Simulation summary

TlPbBr3 (Cmcm), (110) surface, 12.4 Å film by HISS+SOC => calculated smallest direct gap 3.271 eV
Zr4ZnInC2 (#187), gallium-for-zinc substitution (Ga_{Zn}), sublattice concentration 1/4 by DFT (r2SCAN) => lattice constant a 3.342 Å, lattice constant c 14.67 Å, mean distance from the doped site to its 12 nearest neighbours 3.176 Å, change in volume per atom -0.143 %
Ta4Nb3V (P4/mmm), Pb substituting for Nb (14-fold site), 1 in 12 by r2SCAN-L => density of states within about 0.4 eV of the Fermi level 1.261 states/eV per atom
KBa4Bi3O (#69), europium-for-barium substitution (Eu_{Ba}), sublattice concentration 1/16 by DFT (PBEsol) => net spin moment of the cell 7 μB, largest spin moment on one atom 6.598 μB
La4MnOSe6 (#186), sulfur-for-selenium substitution (S_{Se}) (5-fold site), sublattice concentration 1/12 by DFT (PBEsol) => substitution energy -0.29 eV
Cs3RbK2Sb2(11-20) surface (#156), d_slab = 6.1 Å by DFT (PBEsol) => ionization energy 1.91 eV
Ni3Cu3Al2 (#160), neutral antisite aluminum on the copper sublattice (Al_{Cu}) (next to 4 Al, 1 Cu and 3 Ni), simulation box of 32 atoms by hybrid DFT (HSE06) => density of states within about 0.4 eV of the Fermi level 0.332 states/eV per atom
Mg2ZrTiN4 (#10), silicon-for-nitrogen substitution (Si_{N}) (next to 3 Mg, 1 Ti and 2 Zr), sublattice concentration 1/16 by r2SCAN+rVV10 => substitution energy 7.50 eV